Simulation summary

solute Pd atom at the (111) pure twist boundary (Σ7 CSL) in fcc Cu, replacing the most tightly squeezed copper atom, one solute atom for every 1.16 nm² | r²SCAN (remark: this method missed its lab check) | segregation energy from a substitutional site in bulk Cu (negative if bound) 0.03 eV